Computed values

With RPBE at r²SCAN's lattice, we obtain for hafnium on the lanthanum site next to an oxygen interstitial (Hf_La–O_i) in hexagonal lanthanum sesquioxide (charge -1, C3 symmetry, nearly C3v) (remark: the structure may be metastable in r2SCAN) an O-Hf bond distance at the defect site of 1.949 Å.